First-principles data

Task: estimate the r²SCAN result for monoclinic NaPt2IO8 [C2/m].
Answer: ρ 7.20 g cm⁻³, ΔE vs. competing phases 182 meV atom⁻¹, cohesive energy (E_coh) 3.57 eV atom⁻¹ and D(EF) 0.28 per eV per atom

Q: What does r²SCAN give for monoclinic Tl2Fe3Mo2O11 [C2]?
A: The ρ is 4.84 g cm⁻³, the cohesive energy (E_coh) is 5.06 eV atom⁻¹ and the D(EF) is 0.113 per eV per atom.